First-principles data

When diffusion of interstitial Si in β-Ga2O3 (net charge +4) is calculated with RPA+ on HSE06's orbitals (remark: In r2SCAN a form with the displaced host atom further from the guest, or the host further rearranged, lies up to 0.2 eV below the lowest compact form; this method missed its lab check), the migration barrier (along [0 0 1]) is 1.29 eV.
When diffusion of interstitial S in ordered zinc-blende SiGe (net charge 0) is calculated with CCSD(T) embedded in RPA+ (remark: The program warned of excitonic_instability at the lowest form or on the highest hop, so an electronic state may not be the lowest; At the highest saddle the closed shell isn't the lowest electronic state; HSE06's gap at that k-point is only 0.28 eV in one structure, and the RPA is unsure at small gaps; The program warned of excitonic_instability; The region's orbitals weren't clearly set apart from the rest in both structures, so the two regions may not be alike), the migration barrier (in all three dimensions) is 1.73 eV.
We ran RPA+ on r2SCAN's orbitals on diffusion of interstitial Li in β-Si3N4 (singly positive) (remark: this method missed its lab check) and found that its migration barrier (along [0 0 1]) is 0.03 eV.
We ran HSE06 on diffusion of interstitial Ca in bixbyite In2O3 (space group Ia-3) (doubly positive) and found that its migration barrier (in all three dimensions) is 1.34 eV.
When diffusion of interstitial Ag in bulk 2H-MoS2 (singly positive) is calculated with r2SCAN (remark: this method missed its lab check), the migration barrier (within the (0 0 1) plane) is 0.49 eV.
We ran r2SCAN on diffusion of interstitial Ag in rhombohedral LaAlO3 (doubly positive, unpaired electrons: 1) (remark: this method missed its lab check) and found that its migration barrier (in all three dimensions) is 1.87 eV.
When H migration by the interstitial mechanism in ZnSe (space group F-43m) (zinc-blende, charge +1) is calculated with r2SCAN, the migration barrier (in all three dimensions) is 0.54 eV.
When Ar migration by the interstitial mechanism in Si (diamond-cubic, charge 0) is calculated with RPA+ on HSE06's orbitals, the migration barrier (in all three dimensions) is 1.27 eV.
When diffusion of interstitial Ar in orthorhombic Si2N2O (net charge 0) is calculated with HSE06 (remark: this method missed its lab check), the migration barrier (along [0 0 1]) is 0.78 eV.
When diffusion of interstitial Cu in GaAs (singly positive) is calculated with r2SCAN, the migration barrier (in all three dimensions) is 0.22 eV.
We ran r2SCAN on diffusion of interstitial Zr in zinc-blende BAs (net charge 0) (remark: this method missed its lab check) and found that its migration barrier (in all three dimensions) is 2.27 eV.
When diffusion of interstitial Fe in zircon-type ZrSiO4 (space group I4_1/amd) (net charge 0, unpaired electrons: 2) is calculated with r2SCAN, the migration barrier (along [0 0 1]) is 0.40 eV and the upper bound on the migration barrier (in all three dimensions) is 2.64 eV.
When diffusion of interstitial Zn in zinc-blende BN (net charge 0) is calculated with r2SCAN (remark: At the highest saddle the closed shell isn't the lowest electronic state; this method missed its lab check), the migration barrier (in all three dimensions) is 4.33 eV.
When migration of the Mg_Mo–V_Mo pair in Mo is calculated with r2SCAN, the migration barrier (in all three dimensions) is 1.48 eV, the top of the highest hop in which the guest moves is 0.65 eV, the activation energy of diffusion is 4.39 eV, the vacancy formation energy is 3.07 eV and the solute-vacancy binding energy (positive if they attract) is 0.16 eV.
When diffusion of interstitial Mo in ordered zinc-blende InGaAs2 (doubly positive, unpaired electrons: 2) is calculated with HSE06 (remark: The search reached its limit of time before it had tried every likely hop, so a lower path is likelier than usual; If the spin changes on the way, to 4 unpaired electrons, the barrier in r2SCAN could be as low as 0.62 eV; If the spin changes on the way, to 4 unpaired electrons, the barrier in HSE06 could be as low as 0.62 eV), the migration barrier (within the (0 0 1) plane) is 0.89 eV.
When diffusion of interstitial P in corundum Al2O3 (net charge +5) is calculated with HSE06 (remark: r2SCAN's barrier changed by +0.91 eV from the smaller supercell to the larger, so it may not be converged in the cell's size; r2SCAN's value in the smaller cell, where this and the later corrections are taken, differs from the larger cell's by 0.93 eV; this method missed its lab check), the migration barrier (in all three dimensions) is 3.70 eV.
When Zn migration by the vacancy mechanism in CdZnSe2 (space group R3m) (charge: 2, path: the easiest) is calculated with r2SCAN+rVV10 on a learned potential's paths, the migration barrier is 1.02 eV.
We ran HSE06 on diffusion of interstitial Mn in rutile TiO2 (triply positive, unpaired electrons: 4) (remark: this method missed its lab check) and found that its migration barrier (along [0 0 1]) is 0.57 eV.
We ran HSE06 on Bi migration by the vacancy mechanism in SiC (space group P63mc) (4H, on Si's site, paired with a vacancy of Si, charge -2, unpaired electrons: 1) and found that its migration barrier (within the (0 0 1) plane) is 3.43 eV and its top of the highest hop in which the guest moves is 1.87 eV.
We ran r2SCAN on diffusion of interstitial Sn in bulk 2H-WS2 (space group P6_3/mmc) (doubly positive) (remark: r2SCAN's barrier changed by -0.31 eV from the smaller supercell to the larger, so it may not be converged in the cell's size) and found that its migration barrier (within the (0 0 1) plane) is 1.40 eV.
We ran RPA+ on HSE06's orbitals on diffusion of interstitial Cr in CdTe (singly positive, unpaired electrons: 5) (remark: The lowest form's or the saddle's largest moves, in the smaller cell and then in HSE06, add up to over 0.8 Å, so HSE06's value is less sure; this method missed its lab check) and found that its migration barrier (in all three dimensions) is 0.24 eV.
When Sn migration by the vacancy mechanism in AlAs (space group F-43m) (zinc-blende, on Al's site, paired with a vacancy of Al, charge -2) is calculated with HSE06, the migration barrier (in all three dimensions) is 1.96 eV and the top of the highest hop in which the guest moves is 1.83 eV.
When diffusion of interstitial Na in bulk 2H-WSe2 (singly positive) is calculated with HSE06 (remark: r2SCAN's barrier changed by -0.11 eV from the smaller supercell to the larger, so it may not be converged in the cell's size; this method missed its lab check), the migration barrier (within the (0 0 1) plane) is 1.10 eV.
We ran r2SCAN on a learned potential's paths on La diffusion via vacancies in LaInO3 (space group P6_3cm) (ion charge: 3, path: the easiest) and found that its migration barrier is 2.64 eV.
We ran r2SCAN on diffusion of interstitial Al in diamond-cubic C (space group Fd-3m) (triply positive) and found that its migration barrier (in all three dimensions) is 1.84 eV.
We ran r2SCAN on migration of the Be_Zn–V_Zn pair in ZnO (doubly negative) (remark: this method missed its lab check) and found that its migration barrier (in all three dimensions) is 1.64 eV.
When B migration by the interstitial mechanism in HfZrO4 (ordered ferroelectric, charge +3) is calculated with CCSD(T) embedded in RPA+ (remark: this method missed its lab check), the migration barrier (along [1 0 0]) is 0.77 eV.
We ran HSE06 on F migration by the interstitial mechanism in InP (space group F-43m) (zinc-blende, charge -1) and found that its migration barrier (in all three dimensions) is 1.05 eV.
When Ca diffusion via vacancies in Ca6Pd2Bi (space group Immm) (path: the easiest) is calculated with r2SCAN on a learned potential's paths, the migration barrier is 0.68 eV.
When S migration by the vacancy mechanism in SiO2 (space group P3221) (α-quartz, on O's site, paired with a vacancy of O, charge 0) is calculated with HSE06 (remark: At the highest saddle the closed shell isn't the lowest electronic state), the migration barrier (along [0 0 1]) is 5.32 eV and the top of the highest hop in which the guest moves is 4.23 eV.
We ran r2SCAN on a learned potential's paths on Ba migration by the vacancy mechanism in Ba5Nb4O15 (space group P-3m1) (charge: 2, path: the easiest) and found that its migration barrier is 1.13 eV.
We ran HSE06 on diffusion of interstitial Ca in GaN (doubly positive) (remark: r2SCAN's value in the smaller cell, where this and the later corrections are taken, differs from the larger cell's by 0.28 eV; this method missed its lab check) and found that its migration barrier (within the (0 0 1) plane) is 1.29 eV.